First-principles data

When Amm2 BaTiO3(100) on Fm-3m LiCl(100) is calculated with r2SCAN+rVV10 with HSE06 band edges, the valence-band edge of BaTiO₃ above that of LiCl is -0.36 eV and the conduction-band edge of BaTiO₃ above that of LiCl is -4.74 eV. When F-43m AlAs(100) on F-43m GaAs(100), fit 2 is calculated with r2SCAN+rVV10 with HSE06 band edges, the valence-band edge of AlAs above that of GaAs is -0.61 eV. As measured, the interface of AlAs with GaAs has a valence band offset of 0.45 eV (in size, p-p heterojunction, charge transport analysis). When the SnSe(010) [Cmcm]/K₂UO₄(001) interface is calculated with r2SCAN+rVV10 with HSE06 band edges, the valence-band edge of SnSe above that of K₂UO₄ is 1.43 eV and the conduction-band edge of SnSe above that of K₂UO₄ is -1.36 eV. We ran r2SCAN+rVV10 with HSE06 band edges on the MgF₂(100)/HfPdSn(110) interface and found that its valence-band edge of MgF₂ above that of HfPdSn is -6.56 eV and its conduction-band edge of MgF₂ above that of HfPdSn is 2.49 eV. We ran r2SCAN+rVV10 with HSE06 band edges on the CoCr₂O₄(110)/LaScO₃(001) interface and found that its valence-band edge of CoCr₂O₄ above that of LaScO₃ is 1.03 eV and its conduction-band edge of CoCr₂O₄ above that of LaScO₃ is -0.95 eV. We ran r2SCAN+rVV10 with HSE06 band edges on the PbSe(100)/GeAsSe(001) interface and found that its valence-band edge of PbSe above that of GeAsSe is 1.26 eV. When the t-ZrO₂(001)/Cu₃TaSe₄(100) interface is calculated with r2SCAN+rVV10 with HSE06 band edges, the valence-band edge of ZrO₂ above that of Cu₃TaSe₄ is -3.83 eV and the conduction-band edge of ZrO₂ above that of Cu₃TaSe₄ is -0.53 eV. When the hexagonal Si₃N₄(112̄0)/BaMoO₄(101) interface is calculated with r2SCAN+rVV10 with HSE06 band edges, the valence-band edge of Si₃N₄ above that of BaMoO₄ is 2.50 eV and the conduction-band edge of Si₃N₄ above that of BaMoO₄ is 2.77 eV. When R-3m Bi2Te2S(0001) on R-3m MgAl2Se4(0001) is calculated with r2SCAN+rVV10 with HSE06 band edges, the valence-band edge of Bi₂Te₂S above that of MgAl₂Se₄ is 0.00 eV. When the RbLuS₂(101̄4)/Si₂N₂O(110) interface is calculated with r2SCAN+rVV10 with HSE06 band edges, the valence-band edge of RbLuS₂ above that of Si₂N₂O is 1.07 eV and the conduction-band edge of RbLuS₂ above that of Si₂N₂O is -2.35 eV. We ran r2SCAN+rVV10 with HSE06 band edges on Pnnm InS(100) on P4/nmm TmOI(001) (remark: 4f levels left out) and found that its valence-band edge of InS above that of TmOI is -0.59 eV and its conduction-band edge of InS above that of TmOI is -2.72 eV. We ran r2SCAN+rVV10 with HSE06 band edges on the Nb₂O₅(100)/SrCl₂(111) interface and found that its valence-band edge of Nb₂O₅ above that of SrCl₂ is -0.62 eV and its conduction-band edge of Nb₂O₅ above that of SrCl₂ is -3.16 eV.